Computed values

GGA-PBEsol run on SrPbLa4O8 (Amm2) finished: hole mass (harmonic mean over directions) = 2.759 m_e
r²SCAN+D3(BJ) run on WMoS2Se2 (Cm) finished: hole mass (harmonic mean over directions) = 0.815 m_e
WC run on Sr2H2BrCl (P4mm) finished: hole mass (harmonic mean over directions) = 0.803 m_e, energy of mixing from SrHBr and SrHCl in the P4/nmm structure = 6.535 meV/atom
rev-vdW-DF2 run on WMoSe3Te (Pmn21) finished: hole mass (harmonic mean over directions) = 1.102 m_e